First-principles data

At the r2SCAN level, Li2AgTlCl6 (R3) shows a cell length a of 6.553 angstrom and a lattice parameter c of 18.00 angstrom.
According to r2SCAN, Zr substituting for W (Zr_{W}) in V6WGe (Pm-3) (1/4 substitution) has a cell length a of 4.807 angstrom, a mean distance between the dopant and its 12 nearest neighbours of 2.738 angstrom and an atomic volume change ΔΩ/Ω_0 of 1.289 %.
At the r2SCAN level, Bi substituting for Te (BiTe) (next to 2 Ba, 1 Ca and 3 Sr) in BaSr2CaTe4 (P2/m) (1/16 substitution) shows a cell length a of 8.269 angstrom, a cell length b of 4.732 angstrom, a lattice parameter c of 8.275 angstrom, a mean distance between the dopant and its 6 nearest neighbours of 3.412 angstrom and an atomic volume change ΔΩ/Ω_0 of 0.503 %.
At the r2SCAN level, Y4SiSbTe2 (P2/m) shows a cell length a of 7.494 angstrom, a cell length b of 4.301 angstrom, a lattice parameter c of 7.537 angstrom and a β (conventional cell) of 109.2 degrees.
According to rVV10, CdSn2I6 (C2/m) has a cell length a of 15.92 angstrom, a cell length b of 4.450 angstrom and a lattice parameter c of 10.39 angstrom.
At the r2SCAN level, La substituting for Sc (LaSc) in rock salt ScSe (1/16 substitution) shows a cell length a of 5.511 angstrom, a mean distance between the dopant and its 6 nearest neighbours of 2.894 angstrom and an atomic volume change ΔΩ/Ω_0 of 2.759 %.
At the r2SCAN level, Rh3CoNi3Al7 (P1) shows a cell length a of 4.164 angstrom, a cell length b of 5.069 angstrom and a lattice parameter c of 8.723 angstrom.
At the r2SCAN level, SrPd3CuB (P6/mmm) shows a cell length a of 5.560 angstrom and a lattice parameter c of 7.196 angstrom.
At the r2SCAN level, SnTe3 (P4/mmm) shows a cell length a of 4.502 angstrom and a lattice parameter c of 6.401 angstrom.
At the r2SCAN level, tugtupite (Na4BeAlSi4O12Cl) shows a cell length a of 8.622 angstrom and a lattice parameter c of 8.870 angstrom. When it is measured, a = 8.583, c = 8.817 Å (beryllosodalite, tetragonal).
At the r2SCAN level, Se substituting for Bi in Sr2Ti2Bi2OF2 (Fmmm) (1 in 8) shows a cell length a of 5.814 angstrom, a cell length b of 5.813 angstrom, a lattice parameter c of 21.27 angstrom, a mean distance between the dopant and its 4 nearest neighbours of 2.768 angstrom and an atomic volume change ΔΩ/Ω_0 of -1.641 %.
At the PBEsol level, SrPdGa2 (R-3m) shows a cell length a of 4.305 angstrom, a lattice parameter c of 16.49 angstrom, a density of 6.277 g/cc, a mean nearest-neighbor separation of 2.739 angstrom and a shortest interatomic contact of 2.561 angstrom.